tetragonal ScInAl2N4 (space group P-4m2), at 7.5 GPa
functional: PBEsol on HSE06 bands with spin–orbit coupling
directionally averaged electron mobility at room temperature: 620.0 cm² V⁻¹ s⁻¹
basal-plane electron mobility at room temperature: 602.4 cm² V⁻¹ s⁻¹
c-axis component of the electron mobility tensor at room temperature: 655.1 cm² V⁻¹ s⁻¹
isotropically averaged hole mobility (T = 300 K): 34.16 cm² V⁻¹ s⁻¹
300 K ab-plane hole mobility μh: 38.99 cm² V⁻¹ s⁻¹
c-axis μp at room temperature: 24.51 cm² V⁻¹ s⁻¹